Relaxed structures from a DFT study of these cases:
- S on Si's site with added H near the interface of SiO2 on Si(001)
- S on Si's site near the interface of SiO2 on Si(001)

They can include metastable forms and reference structures, such as a clean host or a free molecule. Learned potentials proposed many of the starting structures, and made any amorphous part.

A periodic cell (H6O86SSi165, charge +1, net moment 1 μB), relaxed in r2SCAN:
258
Lattice="12.1738 0 0 0 12.1738 0 -0.3008 0.1299 29.8115" pbc="T T T"
O 0.982 8.321 0.006
O 5.985 6.064 0.107
Si 9.373 11.243 0.105
O 3.826 1.378 0.22
Si 2.477 8.946 0.404
Si 2.275 0.918 0.538
O 10.429 10.081 0.478
Si 4.495 5.547 0.638
Si 11.742 7.671 0.63
Si 7.128 10.558 0.625
Si 5.305 1.913 0.701
Si 11.921 3.902 0.733
Si 7.474 6.611 0.67
Si 9.573 3.276 0.892
O 9.889 0.294 1.016
Si 2.336 10.975 1.683
Si 3.532 7.334 1.827
Si 6.127 0.068 1.926
Si 1.127 2.425 1.95
Si 7.215 8.582 1.933
Si 10.918 9.424 1.921
Si 8.425 4.957 2.035
Si 12.114 5.862 1.983
Si 4.833 3.729 2.071
Si 9.672 1.386 2.218
Si 4.188 11.548 3.149
Si 5.339 8.001 3.244
Si 0.526 10.407 3.163
Si 2.931 3.13 3.316
Si 1.778 6.631 3.26
Si 9.051 9.085 3.331
Si 7.816 0.678 3.436
Si 11.594 1.77 3.448
Si 6.654 4.274 3.413
Si 10.258 5.546 3.385
Si 1.135 8.539 4.543
Si 3.556 1.208 4.563
Si 6.003 6.169 4.645
Si 4.766 9.793 4.637
Si 10.886 3.667 4.689
Si 2.374 4.906 4.724
Si 8.451 10.952 4.673
Si -0.04 12.096 4.723
Si 7.213 2.469 4.793
Si 9.66 7.334 4.76
Si 1.788 0.594 6.016
Si 5.339 1.815 6.026
Si 0.528 4.293 6.045
Si 4.212 5.514 6.041
Si 11.53 7.961 6.019
Si 2.939 9.143 5.975
Si 6.609 10.357 6.023
Si 10.27 11.545 6.05
Si 9.078 3.059 6.077
Si 7.81 6.727 6.064
Si 9.674 1.216 7.401
Si 1.144 2.438 7.363
Si 4.786 3.659 7.383
Si 8.444 4.89 7.41
Si -0.068 6.123 7.389
Si 3.577 7.339 7.379
Si 7.221 8.548 7.424
Si 10.883 9.742 7.421
Si 2.363 10.952 7.383
Si 5.989 12.178 7.395
Si 7.83 0.627 8.742
Si 11.5 1.842 8.746
Si 2.96 3.049 8.73
Si 1.759 6.709 8.744
Si 6.62 4.248 8.75
Si 10.279 5.513 8.754
Si 5.396 7.926 8.772
Si 9.06 9.133 8.795
Si 0.532 10.387 8.756
Si 4.168 11.548 8.764
Si 3.556 1.226 10.1
Si 7.247 2.449 10.127
Si 10.895 3.681 10.106
Si 2.378 4.871 10.094
Si 6.025 6.077 10.112
Si 1.124 8.536 10.081
Si 4.78 9.736 10.143
Si 8.431 10.988 10.114
Si -0.082 12.211 10.125
Si 9.655 7.284 10.164
Si 5.395 1.824 11.441
Si 1.738 0.63 11.491
Si 9.077 3.102 11.489
Si 0.587 4.227 11.466
Si 4.209 5.429 11.467
Si 7.822 6.672 11.529
Si 11.508 7.939 11.485
Si 2.913 9.12 11.468
Si 6.602 10.387 11.477
Si 10.249 11.624 11.469
Si 9.682 1.296 12.847
Si 4.847 3.621 12.845
Si -0.026 6.055 12.783
Si 3.6 7.276 12.771
Si 7.157 8.536 12.803
Si 10.796 9.764 12.789
Si 2.303 10.941 12.808
Si 5.977 12.213 12.838
Si 1.173 2.444 12.914
Si 8.492 4.88 12.944
S 1.851 6.544 14.095
Si 8.955 9.194 14.148
Si 0.439 10.354 14.118
Si 7.807 0.758 14.158
Si 5.336 7.969 14.203
Si 4.117 11.554 14.15
Si 11.484 1.899 14.268
Si 3.067 2.993 14.255
Si 6.603 4.225 14.297
Si 10.399 5.561 14.268
Si 8.324 11.079 15.431
Si 2.501 4.871 15.547
Si 5.976 6.159 15.503
Si 9.722 7.452 15.511
Si -0.149 12.136 15.493
Si 3.576 1.117 15.642
Si 4.711 9.778 15.579
Si 10.909 3.722 15.679
Si 7.142 2.385 15.766
Si 0.865 8.787 15.779
Si 7.93 6.598 16.681
Si 1.758 0.153 16.838
Si 6.405 10.925 16.784
Si 10.166 11.502 16.789
Si 8.865 3.554 16.92
Si 0.646 4.415 16.929
Si 2.783 9.424 16.91
Si 5.521 1.051 17.015
Si 4.254 5.65 16.991
O 8.257 5.063 17.146
Si 11.105 8.61 17.063
O 2.404 10.934 17.421
O 10.455 10.042 17.49
O 0.382 5.888 17.573
H 4.598 4.354 17.653
H 9.899 0.332 17.852
O 7.825 7.627 17.938
O 1.208 0.885 18.181
O 1.142 3.478 18.171
O 3.027 8.476 18.235
O 6.873 10.169 18.174
O 9.208 3.107 18.455
O 11.271 7.893 18.516
Si 4.108 7.344 18.689
Si 7.014 8.694 18.836
O 10.38 5.454 18.94
Si 11.691 6.379 18.86
Si 1.596 2.185 19.045
O 5.515 8.098 18.962
Si 4.611 1.358 19.224
O 3.207 2.214 19.239
Si 9.658 4.171 19.607
O 4.329 12.036 19.817
O 3.703 6.723 20.149
O 5.636 2.152 20.192
O 0.414 6.311 20.179
O 7.817 8.837 20.221
O 0.789 2.08 20.44
O 8.396 4.7 20.43
O 10.745 3.456 20.52
H 2.133 11.028 20.598
O 6.056 5.737 20.8
O 10.608 0.901 21.122
O 8.017 1.492 21.068
H 2.399 7.976 21.107
O 8.73 11.165 21.122
Si 3.463 11.407 21.068
Si 11.537 2.239 21.195
Si 4.698 6.371 21.411
Si 6.568 2.044 21.514
Si 7.264 4.952 21.534
Si 8.126 9.724 21.544
Si 9.128 0.462 21.642
Si 0.533 6.934 21.669
O 4.21 10.115 21.689
O 1.693 8.052 21.756
O 6.742 3.534 22.118
O 11.305 7.626 22.055
O 3.353 0.374 22.212
O 5.065 7.724 22.2
O 3.997 5.261 22.343
O 6.726 9.851 22.331
O 9.203 9.046 22.515
O 5.876 1.084 22.631
O 0.796 5.671 22.642
Si 5.241 9.281 22.602
O 11.776 2.672 22.731
O 7.766 5.864 22.773
Si 4.352 1.149 23.215
O 3.918 2.698 23.168
O 9.958 4.584 23.206
Si 10.391 8.238 23.226
O 9.043 0.554 23.256
Si 3.878 4.24 23.598
Si 10.992 3.528 23.864
Si 8.945 5.663 23.868
O 9.729 7.05 24.116
Si 1.081 5.309 24.185
O 11.298 9.148 24.218
O 4.986 9.441 24.201
O 2.453 4.489 24.303
O 11.309 0.25 24.455
Si 9.857 0.943 24.59
O 4.262 0.461 24.684
O -0.101 4.344 24.746
O 5.048 4.519 24.688
O 10.096 2.531 24.761
O 1.156 6.675 25.028
O 1.711 12.001 24.959
O 4.811 7.058 25.131
O 8.375 5.114 25.267
Si 5.442 8.51 25.454
O 7.069 8.491 25.6
Si 0.233 12.164 25.6
Si 11.189 9.382 25.829
Si 3.1 12.282 25.76
O 9.068 0.437 25.884
Si 4.948 5.628 25.866
O 9.595 9.43 26.09
O -0.235 10.756 26.291
Si 1.127 7.382 26.479
O 2.27 8.527 26.507
O 0.324 1.322 26.563
O 11.871 8.14 26.634
Si 8.081 9.262 26.614
O 2.922 1.401 26.731
Si 7.746 5.074 26.747
O 3.322 11.011 26.729
O 3.675 5.263 26.77
O 6.28 5.751 26.763
O 7.46 10.747 26.815
O 4.83 8.976 26.884
O 7.455 3.552 27.187
Si 8.285 12.091 27.175
Si 3.334 9.484 27.256
Si 1.566 1.931 27.454
O 1.753 3.552 27.617
O 1.384 6.212 27.593
O 7.277 1.03 27.752
Si 2.476 5.011 27.813
O 8.738 5.868 27.759
O 8.182 8.468 28.018
Si 7.292 2.509 28.4
O 9.333 11.726 28.355
Si 8.748 7.148 28.785
O 3.032 9.387 28.848
O 1.282 1.211 28.883
H -0.15 4.271 29.137
O 5.903 2.602 29.248
H 6.032 10.469 29.2
O 8.571 2.788 29.345
O 3.161 5.155 29.279
O 10.278 7.413 29.322

A periodic cell (H6O86SSi165, charge +1, net moment 1 μB), relaxed in r2SCAN:
258
Lattice="12.1738 0 0 0 12.1738 0 -0.3008 0.1299 29.8115" pbc="T T T"
O 0.981 8.332 0.001
O 5.988 6.076 0.105
Si 9.376 11.253 0.108
O 3.827 1.391 0.214
Si 2.476 8.953 0.405
Si 2.277 0.927 0.536
O 10.435 10.092 0.475
Si 4.499 5.556 0.637
Si 11.742 7.681 0.626
Si 7.131 10.571 0.627
Si 5.304 1.927 0.699
Si 11.925 3.913 0.725
Si 7.477 6.624 0.668
Si 9.577 3.288 0.886
O 9.897 0.306 1.013
Si 2.34 10.986 1.681
Si 3.535 7.345 1.824
Si 6.131 0.085 1.923
Si 1.133 2.439 1.943
Si 7.221 8.596 1.931
Si 10.924 9.436 1.918
Si 8.434 4.973 2.028
Si 12.121 5.872 1.976
Si 4.838 3.742 2.071
Si 9.679 1.4 2.213
Si 4.192 11.566 3.145
Si 5.343 8.016 3.239
Si 0.531 10.423 3.16
Si 2.934 3.146 3.311
Si 1.781 6.646 3.255
Si 9.058 9.104 3.328
Si 7.822 0.697 3.43
Si 11.601 1.788 3.442
Si 6.664 4.295 3.403
Si 10.267 5.562 3.379
Si 1.142 8.556 4.537
Si 3.561 1.227 4.558
Si 6.012 6.187 4.639
Si 4.773 9.81 4.628
Si 10.9 3.685 4.682
Si 2.382 4.924 4.718
Si 8.462 10.974 4.669
Si -0.033 12.117 4.719
Si 7.226 2.495 4.78
Si 9.672 7.351 4.752
Si 1.793 0.617 6.014
Si 5.351 1.85 6.006
Si 0.538 4.314 6.042
Si 4.219 5.536 6.033
Si 11.539 7.98 6.014
Si 2.946 9.165 5.967
Si 6.618 10.376 6.01
Si 9.092 3.079 6.066
Si 7.823 6.744 6.053
Si 10.279 11.571 6.051
Si 6.01 0.042 7.359
Si 9.691 1.248 7.405
Si 1.158 2.464 7.365
Si 4.794 3.685 7.376
Si 8.46 4.908 7.396
Si -0.056 6.145 7.384
Si 3.586 7.364 7.369
Si 7.231 8.564 7.409
Si 10.894 9.764 7.415
Si 2.374 10.975 7.375
Si 7.839 0.648 8.729
Si 2.97 3.085 8.735
Si 6.635 4.271 8.73
Si 10.292 5.531 8.746
Si 1.769 6.737 8.738
Si 4.197 11.601 8.72
Si 11.517 1.88 8.758
Si 5.407 7.949 8.756
Si 9.068 9.148 8.782
Si 0.543 10.405 8.752
Si -0.066 0.06 10.116
Si 3.573 1.253 10.088
Si 7.244 2.467 10.106
Si 10.911 3.723 10.13
Si 2.391 4.913 10.101
Si 6.027 6.093 10.095
Si 1.144 8.559 10.083
Si 4.815 9.798 10.08
Si 8.446 11.005 10.097
Si 9.662 7.298 10.151
Si 5.399 1.853 11.443
Si 2.978 9.183 11.392
Si 1.754 0.659 11.479
Si 9.066 3.108 11.469
Si 0.61 4.293 11.501
Si 4.217 5.481 11.468
Si 7.824 6.685 11.509
Si 11.513 7.952 11.477
Si 6.62 10.408 11.458
Si 10.265 11.637 11.452
Si 3.759 7.419 12.655
Si 6.001 0.058 12.826
Si 9.67 1.298 12.823
Si 4.807 3.647 12.841
Si -0.116 6.087 12.841
Si 7.214 8.565 12.783
Si 10.83 9.781 12.774
Si 2.349 10.961 12.77
Si 1.171 2.469 12.896
Si 8.42 4.86 12.915
Si 9 9.211 14.131
Si 0.511 10.297 14.074
Si 4.142 11.579 14.134
Si 7.823 0.752 14.17
Si 11.483 1.881 14.218
Si 10.302 5.487 14.23
Si 5.408 8.003 14.161
Si 3.028 3.034 14.262
Si 6.561 4.223 14.289
S 1.518 6.644 14.423
Si -0.114 12.123 15.426
Si 5.953 6.171 15.482
Si 9.678 7.396 15.451
Si 4.774 9.794 15.544
Si 8.355 11.071 15.453
Si 3.573 1.12 15.649
Si 0.979 8.534 15.614
Si 10.878 3.676 15.659
Si 2.42 4.862 15.65
Si 7.123 2.387 15.758
Si 7.905 6.585 16.675
Si 10.262 11.432 16.742
Si 1.755 0.088 16.807
Si 2.846 9.31 16.809
Si 6.427 10.93 16.8
Si 8.844 3.54 16.916
Si 11.173 8.437 16.941
Si 5.52 1.052 17.023
Si 0.599 4.295 16.972
Si 4.252 5.628 16.989
O 8.259 5.058 17.145
O 10.702 9.948 17.288
O 2.248 10.761 17.252
H 4.638 4.324 17.611
O 0.361 5.762 17.634
H 10.046 0.159 17.904
O 7.829 7.625 17.926
O 1.281 0.719 18.229
O 1.007 3.302 18.194
O 3.056 8.425 18.179
O 6.867 10.157 18.191
O 9.192 3.088 18.448
O 11.3 7.825 18.442
Si 4.125 7.302 18.688
Si 7.015 8.676 18.84
Si 11.673 6.324 18.886
O 10.334 5.447 19.003
O 5.522 8.068 18.974
Si 1.573 2.062 19.069
Si 4.592 1.346 19.228
O 3.183 2.197 19.245
Si 9.642 4.125 19.624
O 4.3 12.016 19.801
O 3.695 6.702 20.149
O 5.612 2.132 20.208
O 0.399 6.303 20.201
O 7.824 8.81 20.223
O 0.777 1.953 20.469
O 10.76 3.396 20.491
O 8.376 4.616 20.463
H 2.117 10.998 20.598
O 6.047 5.712 20.808
O 7.997 1.487 21.089
H 2.399 7.955 21.117
O 8.686 11.152 21.116
Si 3.446 11.385 21.063
O 10.579 0.86 21.15
Si 11.526 2.182 21.204
Si 4.686 6.346 21.415
Si 6.543 2.027 21.532
Si 8.112 9.703 21.547
Si 7.244 4.919 21.553
Si 9.093 0.438 21.659
Si 0.527 6.928 21.689
O 4.201 10.095 21.678
O 1.697 8.036 21.769
O 6.7 3.514 22.149
O 11.304 7.632 22.066
O 3.338 0.353 22.205
O 5.043 7.7 22.204
O 3.981 5.236 22.344
O 6.712 9.815 22.331
O 9.202 9.052 22.522
O 5.855 1.057 22.639
Si 5.222 9.258 22.601
O 11.765 2.655 22.729
O 0.783 5.663 22.659
O 7.758 5.846 22.776
Si 4.33 1.127 23.217
O 3.898 2.677 23.176
O 9.961 4.587 23.196
Si 10.386 8.24 23.236
O 9.009 0.515 23.273
Si 3.864 4.22 23.604
Si 10.98 3.516 23.857
Si 8.944 5.657 23.867
O 9.717 7.049 24.115
Si 1.067 5.293 24.2
O 11.294 9.146 24.229
O 4.966 9.429 24.196
O 2.441 4.476 24.313
O 11.288 0.248 24.463
Si 9.832 0.932 24.593
O 4.243 0.438 24.683
O 10.063 2.525 24.738
O 5.035 4.505 24.69
O -0.113 4.32 24.75
O 1.136 6.657 25.045
O 1.69 11.998 24.961
O 4.809 7.048 25.127
O 8.382 5.106 25.266
Si 5.431 8.505 25.451
O 7.059 8.496 25.595
Si 0.214 12.166 25.607
Si 11.179 9.383 25.839
Si 3.08 12.274 25.762
O 9.051 0.447 25.896
Si 4.943 5.62 25.864
O 9.584 9.434 26.087
O -0.249 10.758 26.301
Si 1.114 7.376 26.491
O 2.259 8.52 26.508
O 0.311 1.326 26.565
O 11.86 8.14 26.644
Si 8.07 9.265 26.612
O 2.91 1.398 26.726
Si 7.747 5.07 26.745
O 3.304 11.004 26.731
O 3.669 5.266 26.771
O 6.278 5.742 26.756
O 7.448 10.748 26.819
O 4.818 8.972 26.879
O 7.46 3.547 27.182
Si 8.271 12.092 27.185
Si 3.324 9.478 27.255
Si 1.559 1.932 27.454
O 1.752 3.553 27.617
O 1.377 6.211 27.607
O 7.265 1.029 27.768
Si 2.474 5.011 27.818
O 8.735 5.869 27.757
O 8.174 8.467 28.013
Si 7.289 2.514 28.403
O 9.328 11.728 28.355
Si 8.747 7.151 28.782
O 3.031 9.384 28.847
O 1.28 1.211 28.882
H -0.148 4.282 29.129
O 5.901 2.622 29.247
H 6.039 10.483 29.199
O 8.57 2.794 29.345
O 3.165 5.156 29.281
O 10.277 7.423 29.318

A periodic cell (H6O86SSi165, charge +1, net moment 1 μB), relaxed in r2SCAN:
258
Lattice="12.1738 0 0 0 12.1738 0 -0.3008 0.1299 29.8115" pbc="T T T"
O 0.966 8.332 0.014
O 5.963 6.085 0.103
Si 9.348 11.258 0.11
O 3.807 1.393 0.225
Si 2.461 8.953 0.414
Si 2.256 0.927 0.543
O 10.389 10.082 0.482
Si 4.479 5.561 0.642
Si 11.727 7.685 0.643
Si 7.099 10.577 0.62
Si 5.293 1.921 0.69
Si 11.892 3.917 0.732
Si 7.455 6.629 0.66
Si 9.546 3.284 0.894
O 9.862 0.294 1.041
Si 2.304 10.988 1.688
Si 3.503 7.341 1.836
Si 6.096 0.082 1.929
Si 1.094 2.437 1.946
Si 7.186 8.599 1.928
Si 10.886 9.438 1.928
Si 8.395 4.972 2.029
Si 12.083 5.872 1.993
Si 4.813 3.739 2.063
Si 9.637 1.4 2.228
Si 5.307 8.018 3.245
Si 0.483 10.434 3.167
Si 4.148 11.57 3.151
Si 2.898 3.151 3.305
Si 1.741 6.65 3.267
Si 9.013 9.107 3.338
Si 7.775 0.7 3.445
Si 6.624 4.297 3.411
Si 10.22 5.565 3.39
Si 11.557 1.796 3.453
Si 1.082 8.561 4.542
Si 3.506 1.232 4.561
Si 5.959 6.184 4.649
Si 4.714 9.81 4.632
Si 10.838 3.687 4.698
Si 2.329 4.92 4.723
Si 8.403 10.973 4.684
Si 12.081 12.123 4.731
Si 7.166 2.495 4.795
Si 9.611 7.351 4.766
Si 1.733 0.629 6.021
Si 5.283 1.853 6.02
Si 0.478 4.317 6.049
Si 4.158 5.536 6.041
Si 11.478 7.987 6.025
Si 2.88 9.172 5.97
Si 6.547 10.378 6.02
Si 9.025 3.081 6.089
Si 7.76 6.741 6.072
Si 10.213 11.582 6.067
Si 5.93 0.039 7.374
Si 9.611 1.252 7.436
Si 1.083 2.469 7.379
Si 4.712 3.684 7.392
Si 8.382 4.904 7.428
Si 12.045 6.144 7.394
Si 3.5 7.362 7.368
Si 7.141 8.561 7.419
Si 10.825 9.772 7.425
Si 2.305 10.984 7.379
Si 4.113 11.605 8.742
Si 7.742 0.651 8.754
Si 11.443 1.889 8.781
Si 2.884 3.093 8.759
Si 6.54 4.269 8.758
Si 10.22 5.533 8.767
Si 1.691 6.732 8.75
Si 5.303 7.944 8.764
Si 8.98 9.16 8.772
Si 0.474 10.426 8.76
Si 12.043 0.077 10.145
Si 3.484 1.26 10.11
Si 7.129 2.462 10.144
Si 2.291 4.912 10.138
Si 5.884 6.083 10.113
Si 9.55 7.314 10.137
Si 1.063 8.568 10.071
Si 4.718 9.792 10.094
Si 8.36 11.001 10.107
Si 10.839 3.728 10.165
Si 11.399 8.005 11.43
Si 2.875 9.172 11.413
Si 1.684 0.688 11.529
Si 5.273 1.863 11.502
Si 8.969 3.112 11.471
Si 4.091 5.458 11.544
Si 7.687 6.7 11.477
Si 6.531 10.388 11.463
Si 10.179 11.658 11.453
Si 0.525 4.307 11.57
Si 3.572 7.394 12.725
Si 9.6 1.316 12.83
Si 11.859 6.152 12.786
Si 7.08 8.536 12.805
Si 10.729 9.803 12.772
Si 2.258 10.956 12.788
Si 5.912 12.207 12.821
Si 8.213 4.862 12.859
Si 1.133 2.489 13
Si 4.642 3.62 12.971
Si 7.743 0.746 14.135
Si 10.052 5.557 14.104
Si 8.892 9.207 14.109
Si 0.389 10.366 14.092
Si 4.104 11.442 14.132
Si 11.407 1.914 14.241
Si 5.277 7.917 14.204
Si 6.45 4.192 14.322
Si 2.962 2.89 14.518
S 1.06 6.632 14.569
Si 8.277 11.07 15.398
Si 10.786 3.832 15.507
Si 5.803 6.093 15.547
Si 9.541 7.418 15.461
Si 11.984 12.17 15.499
Si 0.809 8.617 15.631
Si 4.698 9.704 15.588
Si 3.577 0.915 15.665
Si 7.103 2.361 15.747
Si 0.514 5.119 16.181
Si 2.51 4.088 16.571
Si 7.781 6.569 16.692
Si 10.13 11.476 16.748
Si 2.744 9.223 16.829
Si 6.392 10.874 16.777
Si 8.828 3.57 16.878
Si 1.731 12.182 16.855
Si 5.534 0.976 17.02
Si 11.018 8.503 16.982
O 8.187 5.051 17.146
Si 4.372 5.42 17.293
O 10.5 9.992 17.345
O 2.124 10.656 17.324
O 0.374 6.003 17.529
H 9.855 0.227 17.879
O 1.867 3.239 17.863
H 5.22 4.422 18.017
O 7.727 7.556 17.984
O 2.979 8.271 18.146
O 6.907 10.138 18.159
O 1.354 0.721 18.267
O 9.195 3.079 18.391
O 11.147 7.877 18.482
Si 11.65 6.384 18.826
Si 4.117 7.272 18.766
O 10.398 5.388 18.854
Si 6.977 8.681 18.864
Si 1.838 2.072 19.003
O 5.45 8.166 19.015
Si 4.79 1.182 19.288
O 3.367 1.953 19.498
Si 9.644 4.139 19.547
O 4.58 11.842 19.873
O 0.378 6.318 20.139
O 5.849 2.008 20.181
O 0.821 2.251 20.25
O 7.809 8.835 20.231
O 3.703 6.777 20.274
O 8.397 4.715 20.358
O 10.692 3.417 20.49
H 2.252 11.077 20.571
O 6.074 5.739 20.783
O 10.753 0.867 21.097
O 8.195 1.529 21.141
Si 11.61 2.262 21.102
O 8.797 11.158 21.078
Si 3.591 11.339 21.093
H 2.425 8.003 21.17
Si 6.713 2.017 21.548
Si 7.297 4.956 21.496
Si 4.753 6.372 21.472
Si 8.148 9.742 21.536
Si 9.271 0.426 21.633
Si 0.529 6.952 21.628
O 1.617 8.138 21.677
O 4.189 9.993 21.752
O 11.284 7.589 22.042
O 6.795 3.537 22.09
O 3.531 0.322 22.223
O 5.192 7.684 22.289
O 6.747 9.907 22.323
O 4.072 5.236 22.38
O 9.207 9.049 22.517
O 11.873 2.719 22.633
O 0.89 5.705 22.594
O 6.019 1.092 22.693
O 7.809 5.86 22.737
Si 5.303 9.257 22.652
O 9.175 0.434 23.247
Si 4.482 1.127 23.248
O 4.005 2.664 23.188
O 9.992 4.585 23.171
Si 10.394 8.228 23.218
Si 3.938 4.204 23.62
Si 11.057 3.531 23.783
Si 8.972 5.65 23.849
Si 1.144 5.314 24.139
O 9.737 7.045 24.116
O 11.318 9.137 24.194
O 5.055 9.443 24.246
O 2.493 4.456 24.282
O 11.424 0.236 24.428
Si 9.964 0.907 24.567
O 4.362 0.454 24.723
O 10.179 2.504 24.663
O -0.056 4.361 24.676
O 5.09 4.497 24.723
O 1.234 6.67 24.998
O 1.811 11.976 24.968
O 4.834 7.052 25.145
O 8.392 5.1 25.245
Si 5.486 8.492 25.493
O 7.114 8.472 25.624
Si 0.324 12.138 25.588
Si 11.234 9.368 25.808
Si 3.187 12.27 25.787
O 9.181 0.448 25.884
Si 4.976 5.623 25.883
O 9.646 9.42 26.095
O -0.17 10.733 26.267
O 0.389 1.3 26.542
Si 1.175 7.371 26.453
O 2.315 8.52 26.507
O -0.258 8.119 26.597
Si 8.128 9.273 26.613
Si 7.774 5.089 26.735
O 2.981 1.385 26.759
O 3.704 5.251 26.783
O 6.31 5.77 26.77
O 7.518 10.769 26.766
O 3.398 10.997 26.757
O 4.871 8.944 26.926
Si 8.337 12.112 27.147
O 7.474 3.574 27.189
Si 3.374 9.469 27.278
Si 1.609 1.917 27.454
O 1.78 3.539 27.61
O 1.403 6.199 27.568
O 7.307 1.051 27.687
O 8.762 5.902 27.736
Si 2.491 5.001 27.809
O 8.205 8.509 28.035
Si 7.293 2.51 28.381
O 9.337 11.75 28.367
Si 8.749 7.167 28.782
O 1.281 1.208 28.879
O 3.032 9.379 28.862
H -0.176 4.291 29.136
O 5.896 2.575 29.222
H 6.008 10.496 29.19
O 8.557 2.779 29.348
O 3.15 5.158 29.284
O 10.274 7.423 29.33
